Simulation summary

Task: estimate the RPBE//rev-vdW-DF2 result for the elementary step cyclo[C(CH2O)CHCHCHCH]* → cyclo[C(CHO)CHCHCHCH]* + H* on the Rh(100) surface.
Answer: activation barrier from the adsorbed reactant 0.75 eV

Q: What does RPBE//rev-vdW-DF2 give for the elementary step CH3C(CH)CH3* → CH3C(C)CH3* + H* on D0₂₃-type ZrAl3(110) with Al termination?
A: The activation barrier from the adsorbed reactant is 1.13 eV.